Simulation summary

| Compound | Symmetry | Functional | Result |
|---|---|---|---|
| Y3Pt3InSn2 | Amm2 | r2SCAN | imaginary part of the interband dielectric function at 3 eV 17; imaginary part of the interband dielectric function at 5 eV 8.5 |
| tetragonal La5RhAg4 | P4/mmm | r2SCAN | imaginary part of the interband dielectric function at 0.5 eV 79; imaginary part of the interband dielectric function at 0.75 eV 37; imaginary part of the interband dielectric function at 1 eV 21; imaginary part of the interband dielectric function at 1.25 eV 14; imaginary part of the interband dielectric function at 1.5 eV 13; imaginary part of the interband dielectric function at 2 eV 14 |
| rhombohedral La3Ni7Au2 | R-3m | r2SCAN | imaginary part of the interband dielectric function at 3 eV 15; imaginary part of the interband dielectric function at 5 eV 6.7 |
| tetragonal Sr2Pt4In3Bi | P-4m2 | r2SCAN | imaginary part of the interband dielectric function at 0.5 eV 77; imaginary part of the interband dielectric function at 0.75 eV 50; imaginary part of the interband dielectric function at 1 eV 43; imaginary part of the interband dielectric function at 1.25 eV 38; imaginary part of the interband dielectric function at 1.5 eV 25; imaginary part of the interband dielectric function at 2 eV 12 |
| CaSc5Se6 | C2/m | r2SCAN | imaginary part of the interband dielectric function at 3 eV 0.89; imaginary part of the interband dielectric function at 5 eV 7.8 |
| Sr2MgPt4Sb3 | P-4m2 | r2SCAN | imaginary part of the interband dielectric function at 0.5 eV 46; imaginary part of the interband dielectric function at 0.75 eV 21; imaginary part of the interband dielectric function at 1 eV 16; imaginary part of the interband dielectric function at 1.25 eV 17; imaginary part of the interband dielectric function at 1.5 eV 17; imaginary part of the interband dielectric function at 2 eV 9.8 |
| monoclinic Ca3Pt3Al8 | C2/m | r2SCAN | imaginary part of the interband dielectric function at 3 eV 12; imaginary part of the interband dielectric function at 5 eV 6.2 |
| monoclinic ZnGa4Al | C2/c | r2SCAN | imaginary part of the interband dielectric function at 0.5 eV 228; imaginary part of the interband dielectric function at 0.75 eV 154; imaginary part of the interband dielectric function at 1 eV 108; imaginary part of the interband dielectric function at 1.25 eV 71; imaginary part of the interband dielectric function at 1.5 eV 52; imaginary part of the interband dielectric function at 2 eV 26 |
| monoclinic Zr3Ru2Ga4 | C2/m | r2SCAN | imaginary part of the interband dielectric function at 0.5 eV 53; imaginary part of the interband dielectric function at 0.75 eV 38; imaginary part of the interband dielectric function at 1 eV 35; imaginary part of the interband dielectric function at 1.25 eV 31; imaginary part of the interband dielectric function at 1.5 eV 26; imaginary part of the interband dielectric function at 2 eV 22 |
| tetragonal BaAu2GaSi | P4/nmm | r2SCAN | imaginary part of the interband dielectric function at 0.5 eV 51; imaginary part of the interband dielectric function at 0.75 eV 34; imaginary part of the interband dielectric function at 1 eV 27; imaginary part of the interband dielectric function at 1.25 eV 18; imaginary part of the interband dielectric function at 1.5 eV 15; imaginary part of the interband dielectric function at 2 eV 18 |
| V2CrRu | P4/mmm | r2SCAN | imaginary part of the interband dielectric function at 3 eV 30; imaginary part of the interband dielectric function at 5 eV 11 |
| Ag4AuZn8 | Pmm2 | r2SCAN | imaginary part of the interband dielectric function at 0.5 eV 128; imaginary part of the interband dielectric function at 0.75 eV 66; imaginary part of the interband dielectric function at 1 eV 45; imaginary part of the interband dielectric function at 1.25 eV 34; imaginary part of the interband dielectric function at 1.5 eV 31; imaginary part of the interband dielectric function at 2 eV 26 |